bare NiAl(110), surface Al atom (bonded to 6 Ni and 4 Al, and to Zn of the adsorbate; level with the adsorbate-free surface's top heavy atom) beside reacted ZnMe2 (split into CH3Zn (on Al and Ni) and CH3 (on Al and Ni)), coverage 1.08 per nm² by PBEsol ΔSCF on r²SCAN+rVV10 geometries (remark: its lab check passed, but had no case like this; its calibration, in a metal, may not carry over; other products may be lower) => Al 2p3/2 core-level binding energy (CLBE, Fermi-level reference, aligned to one measured peak) 72.39 eV
bare RuAl(110), surface Al atom (bonded to 6 Ru and 3 Al, and to O of the adsorbate; level with the adsorbate-free surface's top heavy atom; one of 2 alike) beside reacted SiMe3(OMe) (split into C3H9OSi (on Al and Ru) and CH3 (on Al and Ru)), coverage 1.00 per nm² by RPBE ΔSCF on r²SCAN+rVV10 geometries (remark: its lab check passed, but had no case like this; its calibration, in a metal, may not carry over; other products may be lower) => Al 2p3/2 core-level binding energy (CLBE, Fermi-level reference, aligned to one measured peak) 72.31 eV
bare α-Al2O3(0001), surface Al atom (bonded to 3 O, and to Cl of the adsorbate; 0.4 Å above the adsorbate-free surface's top heavy atom; one of 3 alike) beside intact adsorbed AlCl3, coverage 0.73 per nm² by PBEsol ΔSCF on r²SCAN+rVV10 geometries (remark: its lab check passed, but had no case like this; its calibration, in a metal, may not carry over) => E_B(Al 2p3/2) (adsorbate-free surface E_vac = 0, calibrated to one experimental line) 78.98 eV